First-principles data

[rev-vdW-DF2//r2SCAN+rVV10] clean Mo(110), reaction [C4H9S]* + MoOF4 → F* + [C4H9S]MoOF3* at a full inhibitor layer of butanethiol (bound by BuSH → C4H9S* + ½ H2; 5.9 per nm²), in-plane cell area 1.54 nm² (remark: not checked against measurements; from a constrained structure, not a true saddle; the top may be a constrained point on the way into the layer): apparent barrier (transition state vs. separated reactants) = 0.41 eV
[optB88-vdW//r2SCAN+rVV10] methylated amorphous SiO2 (a model of SiOCH), with 2.8 Si-CH3 and 1.4 OH per nm², reaction [C10H22Si]H* + RuO4 → [C10H22Si]ORuO2(OH)* at a full inhibitor layer of (dimethylamino)dimethyl(octyl)silane (bound by SiMe2(nOct)(NMe2) + H* → SiC10H23* + C2H7N; 0.7 per nm²), 1.45 nm² cell (remark: not checked against measurements; one patch of a glass that a learned potential made; the slab may have a lower form): apparent barrier (transition state vs. separated reactants) = 0.43 eV, barrier height measured from the adsorbed state = 0.94 eV, energy change of reaction from isolated reactants to adsorbed products = -0.82 eV
[optB88-vdW//r2SCAN+rVV10] clean Cu(111), reaction [C2H5O]* + Hf(NMe2)4 → NMe2* + [C2H5O]Hf(NMe2)3 (Hf(NMe2)4 = tetrakis(dimethylamido)hafnium) at a full inhibitor layer of ethanol (bound by EtOH → C2H5O* + ½ H2; 4.7 per nm²), in-plane cell area 1.48 nm² (remark: not checked against measurements; from a constrained structure, not a true saddle): apparent barrier (transition state vs. separated reactants) = -0.29 eV, barrier height measured from the adsorbed state = 0.53 eV
[rev-vdW-DF2//r2SCAN+rVV10] amorphous TiO2 with 4.1 OH per nm², reaction O-H* + Ru(tmm)(CO)3 → O-Ru(CO)3(tmm·H)* (Ru(tmm)(CO)3 = tricarbonyl(trimethylenemethane)ruthenium) at a full inhibitor layer of trimethoxy(propyl)silane (bound by Si(nPr)(OMe)3 + H* → SiC5H13O2* + CH4O; 2.0 per nm²), 1.46 nm² cell (remark: not checked against measurements; one patch of a glass that a learned potential made): apparent barrier (transition state vs. separated reactants) = 1.48 eV, barrier height measured from the adsorbed state = 2.06 eV, ΔE‡ shift of the TS level by the inhibitor (inhibited − uninhibited, best site on each) = 1.12 eV, energy change of reaction from isolated reactants to adsorbed products = -0.02 eV